First-principles data

| compound | space group | system | theory | binding energy of one added Ge atom [eV] | volume that one added Ge atom takes up [Å³] | change of the cell's net moment with one Ge atom added [μB] |
|---|---|---|---|---|---|---|
| HfTi2N4 (hafnium titanium nitride) | Cmcm, #63 | germanium interstitial | r2SCAN | -1.57 | 16.1 | 0.00 |